We ran r²SCAN on Y2Sn5 (Pmmn) and found that its net spin moment is 0.00 Bohr magnetons per atom.